Computed values

[PET-OMat-S (machine-learned potential)] tetragonal NbMnC (I-4m2, tetragonal) (remark: without LO-TO splitting): top zone-centre optical mode = 768 cm-1
[optB86b-vdW] trigonal FeCoO2 (P3m1, trigonal), +1.5% uniaxial strain along [0001]: net magnetic moment μ = 1.70 Bohr magnetons per atom